Simulation summary

ordered Sn₀.₅Ge₀.₅Bi₂Te₄, 2D form | HSE06 | ionization potential (IP) 5.23 eV
Sr3In2As4 (space group C2/m), (010) surface, 8.7 Å film | HSE12s (remark: doubtful: it includes the strain energy of another functional's geometry) | specific surface energy 0.70 J m-2
rhombohedral Rh₄Ru (space group R-3m, rhombohedral), (10-11) surface plane, 4.6 Å film | HSE06 (remark: doubtful: it includes the strain energy of another functional's geometry) | specific surface energy 2.67 J m-2
rhombohedral Au₂SbTe (space group R-3m, rhombohedral), (11-20) surface plane, 6.1 Å film | r²SCAN | specific surface energy 0.48 J m-2
cubic Pd₇Mn (space group Fm-3m, cubic), neutral Mn vacancy defect (Vac(Mn)), 32-atom cell | HSE12 (remark: not the ground state; doubtful) | net spin magnetic moment per cell 24.8 Bohr magnetons
GeBiSbTe4 (space group P2), neutral Sb-on-Ge antisite (6-fold site), 28-atom cell, from the pure elements | AM05 (remark: doubtful: it includes the strain energy of another functional's geometry) | energy of formation 0.06 eV
Y2SSeH2 (space group P-3m1), neutral Y vacancy, 24-atom cell | HLE16 | net spin magnetic moment per cell 3.001 Bohr magnetons | maximum local spin moment 0.271 Bohr magnetons
Ti2HfIr2CoAlGa (space group I212121) | PET-OMat-S (machine-learned potential) (remark: doubtful: it relaxed to a cell whose proportions differ from the given one's by over 8%) | cell volume per atom 15.2 Å3/atom
rhombohedral Y₂CBr₂ (space group R-3m, rhombohedral), 2D form, 2 layers | r2SCAN+D3(BJ)-ATM | energy of cleavage 0.21 J m-2
hexagonal Li₃Ba₃SbBi₂ (space group P-62m, hexagonal) | r²SCAN | cell volume per atom 33.9 Å3/atom
monoclinic K₂S₂O₅ (space group P2₁/m, monoclinic), substitutional H impurity at the O site (H(O)) (site 1 of 3), 1 in 20 | HSE06 | substitution energy 3.46 eV
tetragonal Hf₃Si₂ (space group P4/mbm, tetragonal), substitutional Y impurity at the Hf site (Y(Hf)) (6-fold site), 1 in 18 | r2SCAN-L | mean density of states in a window of roughly ±0.4 eV centred on EF 0.666 states/eV per atom
PbCdI4 (space group C2/m), Bi substituting for Cd, 1 in 6 | SCAN+rVV10 | computed maximum gap around the Fermi energy 2.217 eV | computed energy separation between the highest filled and lowest empty states 0.000 eV
L21 SnRu₂Mn, (110) surface plane, 4.3 Å film | r2SCAN+rVV10 (remark: not the ground state; doubtful) | E_vac − EF 4.43 eV
hexagonal SnCa₃ (space group P6₃/m, hexagonal), (10-11) surface plane, 12.4 Å film | HSE06 | mean density of states in a window of roughly ±0.2 eV centred on EF 0.420 states/eV per atom
Mg2TaN3 (space group Cmc21), (100) surface, 5.1 Å film | PBEsol | E_vac − E_CBM 2.31 eV